hydroxylated (-111) face of monoclinic-phase HfO2 bearing 2.3 terminal and 2.3 bridging OH groups per square nanometer, surface Hf atom (bonded to 7 O, and to F of the adsorbate; 1.9 Å below the adsorbate-free surface's top heavy atom) beside intact adsorbed WF6, coverage 0.76 per nm²; PBEsol ΔSCF on r²SCAN+rVV10 geometries (remark: its lab check passed, but had no case like this; its calibration, in a metal, may not carry over; less sure for a transition metal in a compound); core-level Hf 4f7/2 binding energy (from the vacuum level of the adsorbate-free surface, calibrated to one measured line): 21.35 eV